| crystal | space group | system | functional | average nearest-neighbor outward relaxation at the defect site [Å] | maximum atomic displacement in the host lattice [Å] |
|---|---|---|---|---|---|
| CoPt2Zr | I4/mmm | neutral zirconium antisite on the platinum site (Zr_{Pt}), 36-atom cell | DFT-r2SCAN | 0.031 | 0.137 |